DFT results

Compound	Symmetry	Case	Method	Remark	ΔE<sub>f</sub> [eV]
shandite Sn<sub>2</sub>Co<sub>3</sub>S<sub>2</sub>	-	neutral S-on-Co antisite defect (S<sub>Co</sub>), 28-atom cell, chemical potentials of the pure elements	r2SCAN+rVV10	doubtful: it includes the strain energy of another functional's geometry	2.91
Bi<sub>2</sub>MnTe<sub>4</sub>	R-3m	neutral Te-on-Mn antisite defect (Te<sub>Mn</sub>), 28-atom cell, chemical potentials of the pure elements	PET-OMat-S (machine-learned potential)	doubtful: it includes the strain energy of another functional's geometry	1.41
AlZrHf	Ima2	neutral Hf-on-Zr antisite defect (Hf<sub>Zr</sub>), 24-atom cell, chemical potentials of the pure elements	PBE	doubtful: it includes the strain energy of another functional's geometry	0.02
InAlSb2	P3m1	neutral Sb vacancy (next to 1 Al and 3 In), 36-atom cell, from the pure elements	PBEsol	doubtful	1.84
Ga3AsSb2	P3m1	neutral Cu interstitial, 24-atom cell, from the pure elements	rVV10	doubtful: it includes the strain energy of another functional's geometry	1.55
Si	I4<sub>1</sub>/amd	neutral interstitial F (F<sub>i</sub>), 32-atom supercell at -0.8% equibiaxial strain parallel to (001), pure elements as reservoirs	SevenNet-l3i5 (machine-learned potential)	-	-1.01
In<sub>2</sub>ScYN<sub>4</sub>	R-3m	neutral Y-on-Sc antisite defect (Y<sub>Sc</sub>), 32-atom cell, chemical potentials of the pure elements	LAK	doubtful: it includes the strain energy of another functional's geometry	0.37
Ti<sub>4</sub>HfN<sub>5</sub>	R-3m	neutral Ti-on-Hf antisite defect (Ti<sub>Hf</sub>), 40-atom cell, chemical potentials of the pure elements	PET-OMAD-S (machine-learned potential)	-	-0.20
MoTaS<sub>2</sub>Te<sub>2</sub>	P-6m2	neutral Te-on-Ta antisite defect (Te<sub>Ta</sub>), 24-atom cell, chemical potentials of the pure elements	r2SCAN+rVV10	doubtful: it includes the strain energy of another functional's geometry	5.32
Sn<sub>2</sub>GeSi<sub>5</sub>	Cmm2	neutral Ge-on-Sn antisite defect (Ge<sub>Sn</sub>), 32-atom cell, chemical potentials of the pure elements	vdW-DF-cx	doubtful: it includes the strain energy of another functional's geometry	-0.31
stannite Cu2CdSnSe4	I-42m	neutral Se vacancy, 32-atom cell, from the pure elements	r²SCAN	doubtful: it includes the strain energy of another functional's geometry	1.75
Sn<sub>2</sub>CSi<sub>5</sub>	Cmm2	neutral Si monovacancy (V<sub>Si</sub>) (site 1 of 3), 32-atom cell, chemical potentials of the pure elements	PBE	doubtful: it includes the strain energy of another functional's geometry	0.50